Simulation summary

SrPbMo₂O₈ (No. 82)
functional: MACE-MPA-0 (machine-learned potential)
remark: without LO-TO splitting
highest optical phonon frequency at Γ: 840 cm⁻¹

LuBiO4 (I41/amd)
functional: GGA-PBEsol
E_f: -1.88 eV per atom